DFT results

DD-PBE0 on HSE06 geometries gives the Cr<sub>Ga</sub> defect in gallium(III) nitride (GaN) (charge -1, spin 2, about C3v symmetry, nucleus: Ga with 4 N at 1.91 to 1.96 Å, 3.19 Å from the atom with the most spin, mean of 3 alike) (remark: the isotropic part lacks core polarization) an isotropic hyperfine parameter a(⁶⁹Ga) of 7.65 MHz and a b(⁶⁹Ga) (axial hf term, A∥ = a + 2b) of 0.61 MHz.